Calculated properties

Crystal; System; Method; Height of O above the clean surface's top atoms [Å]; Distance from O to the nearest Si [Å]; Distance from O to the nearest Mo [Å]; Bader charge of O [e]
subsurface interstitial O under the Mo/Si-terminated tetragonal MoSi₂(110) surface; 1.9 O/nm², most stable site at a depth of 2.15–4.3 Å; rev-vdW-DF2; -3.36; 1.80; 2.07; -1.60